At the optB88-vdW//r2SCAN+rVV10 level, the reaction AlMe3 → AlMe2* + Me* (AlMe3 = trimethylaluminium) on amorphous HfO2 with 6.7 OH per nm² (1.19 nm² cell) (remark: not checked against measurements; one patch of a glass that a learned potential made) shows a ΔEr for forming the adsorbed products from the non-interacting reactants of -1.60 eV.